First-principles data

Calculations on the (100) face of MgZnO2 (Pna2_1) (5.7 Å thick film) with rigid-ion Morse (force field) yield a surface energy of 1.2 J/m².
Calculations on the (10-11) face of Sc4HfAl2 (R-3m) (4.1 Å thick film) with PBEsol yield a surface energy of 1.6 J/m².
With PBEsol, we obtain for the (10-11) surface of RhPt (R-3m) (4.7 Å film) a surface energy of 2.3 J/m².
Calculations on the (100) face of Pb3Sn2SSe4 (I4/mmm) (4.2 Å thick film) with HSE06 (remark: doubtful: it includes the strain energy of another functional's geometry) yield a surface energy of 0.1 J/m².
With BEEF-vdW, we obtain for the (001) surface of Sr8Ca (I4/mmm) (11.8 Å film) (remark: doubtful: it includes the strain energy of another functional's geometry) a surface energy of 0.4 J/m².
With PBEsol, we obtain for the (101) face of Sr2La4Sn3O2 (I4/mmm) (14.5 Å thick film) a surface energy of 0.8 J/m².
Calculations on the (100) face of U2Pt2In (P4_2/mnm) (3.7 Å thick film) with LDA (remark: doubtful: it includes the strain energy of another functional's geometry) yield a surface energy of 1.9 J/m².
With PET-OMat-S (machine-learned potential), we obtain for the (10-10) surface of Pt5Ni (P-62m) (4.1 Å film) a surface energy of 1.9 J/m².
With PET-OMAD-S (machine-learned potential), we obtain for the (010) face of In2Ga3N3As2 (Cm) (7.2 Å thick film) a surface energy of 0.7 J/m².
With r2SCAN, we obtain for the (10-10) face of Mg3Y3Pd2Au (P-62m) (19.3 Å thick film) a surface energy of 1.2 J/m².
Calculations on the (11-20) face of BaPd2Au (R-3m) (4.6 Å thick film) with SCAN+rVV10 (remark: doubtful: it includes the strain energy of another functional's geometry) yield a surface energy of 1.2 J/m².
Calculations on the (110) face of Pd5Ni (P4/mmm) (3.8 Å thick film) with PET-OMat-S (machine-learned potential) yield a surface energy of 1.6 J/m².